Calculated properties

Calculations on trigonal selenium ((0001) biaxial strain, ε<sub>∥</sub> = +1%, ε<sub>⊥</sub> = 0) with PBE+D3(BJ) (remark: doubtful: it relaxed to a cell whose proportions differ from the given one's by over 8%) yield a strain-induced change in total energy of 0.524 meV/atom and a mean in-plane stress (negative in compression) of 0.419 GPa.

Calculations on orthorhombic molybdenum tungsten sulfide Mo<sub>3</sub>WS<sub>8</sub> [Imm2] ((010)-plane biaxial strain: +2%) with r²SCAN+D3(BJ) yield a strain-induced change in total energy of 12.34 meV/atom and a mean in-plane stress (negative in compression) of 5.534 GPa.

Calculations on NiAs-type MoN [P63/mmc] (+2.25% biaxial strain in the (0001) plane) with PET-OMat-S (machine-learned potential) yield a strain-induced change in total energy of 17.67 meV/atom and a mean in-plane stress (negative in compression) of 11.94 GPa.

With PBEsol, we obtain for Mg2Zn3CdO6 [Cm] (-1.5% uniaxial strain along [010]) a strain-induced change in total energy of 0.995 meV/atom and a uniaxial normal stress (compression negative) of -1.629 GPa.

With r2SCAN, we obtain for monoclinic tantala (Ta<sub>2</sub>O<sub>5</sub>) [Cm] (+4.5% shear, axes [010] and [001]) a strain-induced change in total energy of 4.962 meV/atom and a σ<sub>shear</sub> of 2.710 GPa.

Calculations on trigonal hafnium zirconium selenide HfZr<sub>3</sub>Se<sub>8</sub> [P-3m1] ((0001)-plane biaxial strain: +1.6%) with GFN1-xTB (tight binding) (remark: doubtful: it relaxed to a cell whose proportions differ from the given one's by over 8%) yield a strain-induced change in total energy of 3.729 meV/atom and a mean in-plane stress (negative in compression) of 1.456 GPa.

With Stillinger-Weber (force field), we obtain for trigonal Hg<sub>2</sub>Zn<sub>6</sub>S<sub>7</sub>Se [P3m1] ((11-20)-plane biaxial strain: -2%) a strain-induced change in total energy of 7.206 meV/atom and a mean in-plane stress (negative in compression) of -2.764 GPa.

With PBEsol, we obtain for Ge5Si9 [R3m] (-3% biaxial strain in the (0001) plane) a strain-induced change in total energy of 25.68 meV/atom and a mean in-plane stress (negative in compression) of -6.644 GPa.

With PET-OMat-S (machine-learned potential), we obtain for rhombohedral aluminum hafnium zirconium carbide Al<sub>4</sub>HfZrC<sub>5</sub> [R3m] ((0001)-plane biaxial strain: +2.4%) a strain-induced change in total energy of 18.34 meV/atom and a mean in-plane stress (negative in compression) of 9.757 GPa.

Calculations on rock salt sodium hydride (-2.4% uniaxial deformation along [001]) with PBEsol yield a strain-induced change in total energy of 1.207 meV/atom and a uniaxial normal stress (compression negative) of -1.138 GPa.

Calculations on trigonal Pt<sub>6</sub>GeSi<sub>2</sub> [P31m] ((0001)-plane biaxial strain: +1.5%) with PET-MAD-S 1.6 (machine-learned potential) yield a strain-induced change in total energy of 2.634 meV/atom and a mean in-plane stress (negative in compression) of 1.833 GPa.

Calculations on rhombohedral zinc silicon nitride (ZnSiN<sub>2</sub>) [R3m] (-2.25% uniaxial deformation along [11-20]) with PET-OMAD-S (machine-learned potential) yield a strain-induced change in total energy of 4.313 meV/atom and a uniaxial normal stress (compression negative) of -5.829 GPa.